First-principles data

With hybrid DFT (HSE06), we obtain for a (10-10) film of Pd4Cu3Ga2 (about 7 Å thick (on the ordered crystal's own axes), with Ag for the outermost Cu) a theoretical VBM–CBM gap of 0.00 eV.
Calculations on the (010) surface of Y2PdCuAl4 [Amm2] (4.2 Å film) with DFT (PBEsol) yield a γ_surf of 1.59 J/m².
Calculations on Fe on the Al site in purple plague (AuAl2) [Fm-3m] (1 of 16 replaced) with hybrid DFT (HSE06) yield a density of states within about 0.4 eV of the Fermi energy of 0.288 states/eV per atom, a DOS spin polarization near E_F of -5.22 %, a total spin moment m_s of the cell of 3.274 Bohr magnetons and a maximum site-projected spin moment of 3.610 Bohr magnetons.
Calculations on a (110)-oriented slab of YAg2In (around 10 angstroms thick, outermost silver swapped out for gold) with SCAN+rVV10 yield a theoretical VBM–CBM gap of 0.00 eV.